Simulation summary

At the HSE06 level, rock-salt terbium(III) nitride (remark: 4f levels left out) shows a calculated least direct gap of 1.15 eV.